First-principles data

With TASK, we obtain for an O vacancy near the interface of monoclinic HfO2(001) on amorphous SiO2 (6.2 Å into the amorphous SiO2 from interface 1) (remark: one site in one model; shallow levels aren't counted; includes a wider rearrangement of the stack) a favoured charge state with the Fermi level at the valence band edge of monoclinic HfO2 of 2 e and a lowest-energy charge state with EF at the CBM of monoclinic HfO2 of 0.00 e.